DFT results

We ran r²SCAN on r²SCAN+rVV10 geometries on a surface Ru atom (bonded to 9 Ru, and to S of the adsorbate; level with the adsorbate-free surface's top heavy atom; one of 2 alike) beside intact adsorbed PhSH on adsorbate-free Ru (0001) facet (θ = 0.99 nm⁻²) (remark: at best metastable, as a reacted form is lower) and found that its ground-state q_Bader(Ru) is 0.02 e and its net Bader charge of the core-ionized ruthenium atom, core-hole charge included is -0.26 e.

When a surface Ru atom (bonded to 6 Al and 4 Ru, and to C and O of the adsorbate; 0.1 Å above the adsorbate-free surface's top heavy atom) beside intact adsorbed HCHO on pristine RuAl(110) (θ = 1.00 nm⁻²) is calculated with r²SCAN on r²SCAN+rVV10 geometries, the ground-state q_Bader(Ru) is -1.22 e and the net Bader charge of the core-ionized ruthenium atom, core-hole charge included is -1.16 e.